formula	space group	system	method	result
ordered PbSnS1.5Se0.5	R-3m	(10-10)-oriented surface, 4.8 Å film	r²SCAN	mean distance to the nearest neighbour 2.649 Å; distance between the film's outermost nuclei 4.316 Å; shortest distance between two atoms 2.555 Å
Hg4ZnS5	I-4m2	(100) surface, 8.1 Å film	PBEsol	mean distance to the nearest neighbour 2.412 Å; distance between the film's outermost nuclei 6.664 Å; shortest distance between two atoms 2.282 Å
Ta1 W5	C2/m	(100)-oriented surface, 19.0 Å film	r²SCAN	mean distance to the nearest neighbour 2.706 Å; distance between the film's outermost nuclei 17.37 Å; shortest distance between two atoms 2.577 Å
Ni1 Pt2	I4/mmm	(001)-oriented surface, 16.5 Å film	PBEsol	mean distance to the nearest neighbour 2.577 Å; distance between the film's outermost nuclei 14.43 Å; shortest distance between two atoms 2.558 Å
Ag2 F8 Ga1 Ni1	Cmmm	(010)-oriented surface, 3.7 Å film	r²SCAN	mean distance to the nearest neighbour 1.964 Å; distance between the film's outermost nuclei 2.432 Å; shortest distance between two atoms 1.894 Å
Ga2 Y3 Zn1	P-3m1	(10-10)-oriented surface, 12.9 Å film	r²SCAN	mean distance to the nearest neighbour 2.987 Å; distance between the film's outermost nuclei 11.52 Å; shortest distance between two atoms 2.929 Å
TiNbMo	P3m1	(11-20) surface, 8.9 Å film	r²SCAN	mean distance to the nearest neighbour 2.612 Å; distance between the film's outermost nuclei 6.641 Å; shortest distance between two atoms 2.583 Å
Al2 Sr1 Te4	-	thin (100)-oriented layer, about 12 Å thick (on the ordered crystal's own axes), with Se for the outermost Te	PBEsol	mean distance to the nearest neighbour 2.659 Å; height between the outermost atoms 10.70 Å; distance from a replaced site to the nearest atom of the rest of the film 2.406 Å
Ta3Nb8	C2/m	(001) surface, 18.6 Å film	r²SCAN	mean distance to the nearest neighbour 2.761 Å; distance between the film's outermost nuclei 17.61 Å; shortest distance between two atoms 2.627 Å
In5 N3 P2	R3m	(11-20)-oriented surface, 5.6 Å film	r²SCAN	mean distance to the nearest neighbour 2.229 Å; distance between the film's outermost nuclei 4.817 Å; shortest distance between two atoms 2.068 Å
NbRu6Al5	Immm	(001) surface, 6.4 Å film	r²SCAN	mean distance to the nearest neighbour 2.574 Å; distance between the film's outermost nuclei 4.263 Å; shortest distance between two atoms 2.552 Å
F6 Sn1 Sr1	Fm-3m	(001)-oriented surface, 17.5 Å film	HSE06	mean distance to the nearest neighbour 2.018 Å; distance between the film's outermost nuclei 17.13 Å; shortest distance between two atoms 1.905 Å
Ca1 Pt1 Si1	P2_13	(001)-oriented surface, 6.3 Å film	r²SCAN	mean distance to the nearest neighbour 2.523 Å; distance between the film's outermost nuclei 5.188 Å; shortest distance between two atoms 2.265 Å
Nb1 Rh1	P2_1/m	(010)-oriented surface, 11.4 Å film	r²SCAN	mean distance to the nearest neighbour 2.613 Å; distance between the film's outermost nuclei 9.104 Å; shortest distance between two atoms 2.599 Å
As1 Mg2 Ni3	P6_3/mmc	(10-10)-oriented surface, 8.6 Å film	r²SCAN	mean distance to the nearest neighbour 2.444 Å; distance between the film's outermost nuclei 7.259 Å; shortest distance between two atoms 2.260 Å
ScGa2AlO6	C2/c	(001) surface, 5.2 Å film	HSE06	mean distance to the nearest neighbour 1.823 Å; distance between the film's outermost nuclei 4.844 Å; shortest distance between two atoms 1.786 Å
Al4 Cu1 Ru1	P4/nbm	(100)-oriented surface, 11.9 Å film	PBEsol	mean distance to the nearest neighbour 2.495 Å; distance between the film's outermost nuclei 10.24 Å; shortest distance between two atoms 2.449 Å
Pd4 Ti3	I4/mmm	(001)-oriented surface, 10.2 Å film	r²SCAN	mean distance to the nearest neighbour 2.590 Å; distance between the film's outermost nuclei 8.169 Å; shortest distance between two atoms 2.522 Å
Cu4 Pd5	I4/mmm	(101)-oriented surface, 6.7 Å film	r²SCAN	mean distance to the nearest neighbour 2.526 Å; distance between the film's outermost nuclei 5.270 Å; shortest distance between two atoms 2.498 Å
Au2 Ga1 Zr1	Fm-3m	(110)-oriented surface, 11.6 Å film	r²SCAN	mean distance to the nearest neighbour 2.791 Å; distance between the film's outermost nuclei 9.928 Å; shortest distance between two atoms 2.687 Å
Au2 In1 Mg4	R-3m	(10-11)-oriented surface, 4.0 Å film	r²SCAN	mean distance to the nearest neighbour 2.684 Å; distance between the film's outermost nuclei 3.506 Å; shortest distance between two atoms 2.612 Å
FeCoPt4Ni2	I4/mmm	(100) surface, 3.8 Å film	PBEsol	mean distance to the nearest neighbour 2.511 Å; distance between the film's outermost nuclei 1.911 Å; shortest distance between two atoms 2.498 Å
HfVO4	-	(001) film, about 10 Å thick ({110} on the underlying tetragonal axes), with Se for the outermost O	PBEsol	mean distance to the nearest neighbour 2.008 Å; height between the outermost atoms 11.25 Å; distance from a replaced site to the nearest atom of the rest of the film 2.669 Å
Ca1 Ga2 La1 Pd4	P-6m2	(11-20)-oriented surface, 4.4 Å film	r²SCAN	mean distance to the nearest neighbour 2.564 Å; distance between the film's outermost nuclei 2.513 Å; shortest distance between two atoms 2.468 Å
Ru1 Zn3	-	thin (100)-oriented layer, about 7 Å thick, with Ag for the outermost Zn	PBEsol	mean distance to the nearest neighbour 2.582 Å; height between the outermost atoms 6.098 Å; distance from a replaced site to the nearest atom of the rest of the film 2.625 Å
Al5 Co1 Pd4	P4/mmm	(110)-oriented surface, 4.2 Å film	PBEsol	mean distance to the nearest neighbour 2.529 Å; distance between the film's outermost nuclei 2.088 Å; shortest distance between two atoms 2.424 Å
LiSeAsS	Cm	(010) surface, 7.9 Å film	PBEsol	mean distance to the nearest neighbour 2.338 Å; distance between the film's outermost nuclei 5.289 Å; shortest distance between two atoms 2.178 Å
Bi1 F2 Sr2	-	thin (101)-oriented layer, about 8 Å thick (on the ordered crystal's own axes), with Cl for the outermost F	PBEsol	mean distance to the nearest neighbour 2.669 Å; height between the outermost atoms 7.510 Å; distance from a replaced site to the nearest atom of the rest of the film 2.811 Å
Rh1 Ta8	I4/mmm	(100)-oriented surface, 9.7 Å film	r²SCAN	mean distance to the nearest neighbour 2.745 Å; distance between the film's outermost nuclei 7.822 Å; shortest distance between two atoms 2.696 Å
Au1 Pd1 Sb1 Sn1	-	thin (11-20)-oriented layer, about 8 Å thick, with Pb for the outermost Sn	PBEsol	mean distance to the nearest neighbour 2.703 Å; height between the outermost atoms 6.605 Å; distance from a replaced site to the nearest atom of the rest of the film 2.890 Å
AuIn8	I4/mmm	(100) surface, 19.6 Å film	r²SCAN	mean distance to the nearest neighbour 3.033 Å; distance between the film's outermost nuclei 17.98 Å; shortest distance between two atoms 2.922 Å
O8 Sr2 Zr3	C2/m	(110)-oriented surface, 16.9 Å film	HSE06	mean distance to the nearest neighbour 2.096 Å; distance between the film's outermost nuclei 15.44 Å; shortest distance between two atoms 1.863 Å